Compound  System  Functional  Remark  Result
InGaZnO$_{4}$ (amorphous, surface OH: 6.9 nm⁻²)  band of the O-H stretch of OH bonded to Ga and In (one mode per cell) at the reacting site after the step O-HfCl3* + H2O → O-HfCl2(OH)* + HCl (earlier: HfCl4 binds at O-H and loses Cl as HCl), 1.2 nm² surface cell  PBEsol  such values missed their lab check in r2SCAN+rVV10; one small patch, and a learned potential made the glass; other bonds also changed, which the equation doesn't show; the product may have lower forms  harmonic wavenumber 3641 cm⁻¹
α-cristobalite SiO2(101) with 4.9 single silanols per nm²  band of the O-H stretch of OH bonded to Hf (the highest in wavenumber of 3 such; one mode per cell) at the reacting site before the step Hf-O-H* + Zr(NMe2)4 → Hf-O-Zr(NMe2)3* + HNMe2 (earlier: HfCl4 binds at O-H and loses Cl as HCl, then H2O replaces the grafted group's Cl with OH, releasing HCl (three times)), 1.6 nm² cell  PBEsol  such values missed their lab check in r2SCAN+rVV10  harmonic wavenumber 3828 cm⁻¹
β-Si$_{3}$N$_{4}$(0001) (NH$_{2}$: 6.0 nm⁻², NH: 6.0 nm⁻²)  band of the antisymmetric Si-N stretch of NH bonded to two Si (2 modes per cell) at the reacting site before the step N-H* + MoCl5 → N-MoCl4* + HCl, 1.5 nm² surface cell  PBEsol  such values missed their lab check in r2SCAN+rVV10; less sure, as it couples to atoms that were held  intensity-weighted band center in the harmonic approximation 928 cm⁻¹
Ge(100)-p(2×2) (clean, buckled dimers)  band of the symmetric N-C stretch of CH3 bonded to N (the lower in wavenumber of 2 such; one mode per cell) at the reacting site after the step Hf(NMe2)4 → Hf(NMe2)3* + NMe2*, 1.3 nm² surface cell  PBEsol  another conformer than in r2SCAN+rVV10; the product may have lower forms  harmonic wavenumber 902 cm⁻¹
p(2×2)-O on Ru(0001) at a quarter monolayer in hcp hollows  band of the torsion of CH3 bonded to N (3 modes per cell) at the reacting site after the step Hf(NMe2)4 → Hf(NMe2)3* + NMe2*, 1.0 nm² surface cell  r²SCAN+rVV10  such values missed their lab check in r2SCAN+rVV10; the product may have lower forms  intensity-weighted band center in the harmonic approximation 330 cm⁻¹; harmonic freq. (deuterated, H → D) 284 cm⁻¹